Computed values

Hydrogen on the carbon site (H_C) in 4H-SiC (4H polytype, quasi-cubic (k) C site, charge +1, H relaxed off the site, no free-carrier scattering, 1e20 defects/cm³, 300 K, relaxation-time approximation) was studied in PBEsol (partly with r2SCAN force constants) + T-matrix and Boltzmann transport (remark: the same calculation in r2SCAN missed its lab check on dopants that give free carriers; the defect's scattering is probably a little low; from a small supercell, whose images affect the defect strongly; rough, as an atom is too loosely held to be harmonic), where its phonon frequency at 50% cumulative lattice thermal conductivity equals 2.6 THz and its phonon MFP Λ at κ_cum/κ_L = 50% equals 360 nm.